First-principles data

At the DFT (PBEsol) level, the band of the Si-O stretch of OH bonded to Hf and Si (mixed with the motion of the slab's own bonds; one mode per cell) at the reacting site after the step Hf-O-H* + SiH3(NiPr2) → Hf-O-SiH3* + HNiPr2 (earlier: HfCl4 binds at O-H and loses Cl as HCl, then H2O replaces the grafted group's Cl with OH, releasing HCl (three times)) on α-cristobalite SiO2(101) surface with 4.9 single silanol groups per nm² (lateral cell size 1.6 nm²) (remark: the product may have lower forms) shows a mean bond length ⟨r⟩ of the stretching bonds of 1.679 angstrom.

According to DFT (PBEsol), the band of the Ge-Si stretch of SiH3 bonded to Ge (mixed with the motion of the slab's own bonds; one mode per cell) at the reacting site after the step Si2H6(g) → SiH3* + SiH3* (at the two atoms of one dimer (bare Si and bare Ge)) on Si(001)-2×1 with adsorbed H on all spectator sites (lateral cell size 2.4 nm²) (remark: the product may have lower forms) has a mean bond length ⟨r⟩ of the stretching bonds of 2.375 angstrom.